First-principles data

formula & symmetry & method & result \\
\hline
cubic EuNi$_2$ & Fd$\bar{3}$m & r²SCAN & interband ε2 (3 eV) 15; interband ε2 (5 eV) 7.9 \\
Sr3Ni2In3 & Cmcm & r²SCAN & interband ε2 (0.5 eV) 86; interband ε2 (0.75 eV) 48; interband ε2 (1 eV) 31; interband ε2 (1.25 eV) 19; interband ε2 (1.5 eV) 15; interband ε2 (2 eV) 13 \\
PdCuIn4 & P4/mmm & r²SCAN & interband ε2 (3 eV) 6.5; interband ε2 (5 eV) 4.5 \\
rhombohedral CaSc$_3$Au$_4$ & R$\bar{3}$m & r²SCAN & interband ε2 (3 eV) 7.6; interband ε2 (5 eV) 5.5 \\
hexagonal Zr$_2$AsN & P6$_3$/mmc & r²SCAN & interband ε2 (3 eV) 20; interband ε2 (5 eV) 7.5 \\
tetragonal SrRu$_2$Ge$_2$B & P4/mmm & r²SCAN & interband ε2 (3 eV) 13; interband ε2 (5 eV) 11 \\
hexagonal Ni$_2$SbTe & P$\bar{6}$m2 & r²SCAN & interband ε2 (3 eV) 11; interband ε2 (5 eV) 8.0 \\
cubic Mg$_2$Ni$_6$BC & Fm$\bar{3}$m & r²SCAN & interband ε2 (0.5 eV) 54; interband ε2 (0.75 eV) 49; interband ε2 (1 eV) 34; interband ε2 (1.25 eV) 28; interband ε2 (1.5 eV) 16; interband ε2 (2 eV) 14 \\